First-principles data

## P42/nmc tetragonal ZrO₂ containing 3.12% germanium and 3.12% titanium on the metal sites, relaxed lattice parameters and positions (zero stress), one Zr₃₀GeTiO₆₄ SQS, no configurational averaging
LDA results
remark: the same calculation in r2SCAN+rVV10 missed its lab check
energy difference from the polar Pca2_1 phase, E − E(Pca2_1): -15.7 meV per formula unit